DFT results

NbMo5(133) in Cmmm | r2SCAN+rVV10 | work function 4.04 eV
In5As3Se3 in Cm | G0W0 with spin-orbit coupling | calculated band gap E_g 1.00 eV
SnS2 in Fd-3m | HSE06 with spin-orbit coupling where it matters, at 300 K | HSE06 density-of-states hole mass m_dh 6.74 mₑ | electron density-of-states effective mass (HSE06) 0.79 mₑ
La2CdIn5 in I4/mmm | r2SCAN+rVV10 | formation enthalpy -0.56 eV/atom
PbTaSe2 in P-6m2 | r2SCAN+rVV10 | magnetization M 0.00 μ_B/atom
CaZnOS in P63mc | HSE06 | a-axis lattice thermal conductivity at room temperature (BTE, HSE06) 7.14 W m⁻¹ K⁻¹ | κ_ph,b (300 K, HSE06 BTE) 7.14 W m⁻¹ K⁻¹ | c-axis κ_l at room temperature obtained by solving the BTE at the HSE06 level 5.34 W m⁻¹ K⁻¹ | cutoff MFP giving half of the total lattice thermal conductivity at room temperature by the BTE with the HSE06 hybrid functional 20.8 nm | isotropic average of κ_l at room temperature in the absence of isotopic disorder (HSE06 Boltzmann transport calculation) 6.67 W m⁻¹ K⁻¹ | τ_4ph⁻¹/τ_tot⁻¹ for heat-carrying phonons at room temperature (HSE06, Boltzmann equation) 8.7 %
Ti10Sn3Sb3(10-10) in P-62m | PBEsol | surface formation energy 1.54 J/m2
Zr3Cu2O in P4132 | r2SCAN+rVV10 (remark: the magnetic order is undecided) | magnetization M 0.07 μ_B/atom
SrCa3Cu in P21/m | linear response in r2SCAN | electron-phonon coupling parameter λ_el-ph 0.18
tetragonal double perovskite Sr2GaSbO6 | r2SCAN | ρ 6.30 g cm⁻³ | energy above the convex hull of competing phases -13 meV per atom | cohesive energy E_c 5.07 eV/atom; vs measured: density = 6.22 g/cm³ (tetragonal)
Ca2Y2Al4O11(20-1) in Cm | r2SCAN | surface formation energy 1.29 J/m2
Lu3Al in P63/mmc, (11-21) surface | r2SCAN | surface formation energy 1.31 J/m2